Calculated properties

Crystal & System & Functional & Remark & ¹¹⁵In quadrupolar coupling constant C_Q [MHz] \\
\hline
low-density non-crystalline InGaZnO₄ (mass density 4.75 g/cm³) & In atom (bonded to 5 O; to 6 O without the defect; 2.33 Å from the defect) at an O vacancy holding two H (charge +2; as one H on metal and a hydroxyl; the missing O was bonded to 2 In and 1 Ga; nearest metals Ga at 1.7 Å, In at 2.0 Å, In at 2.3 Å, In at 3.6 Å and Zn at 4.6 Å) & HSE06 on r2SCAN geometries & such values missed their lab check, which had only other elements; a learned potential made the glass & 283 \\